DFT results

With PET-MAD-S 1.6 (machine-learned potential), we obtain for CdMg$_3$Li$_4$ [R$\bar{3}$m, #166] an elastic constant C$_{44}$ of 12.00 GPa and a Poisson's ratio from the Hill-averaged bulk and shear moduli of 0.292.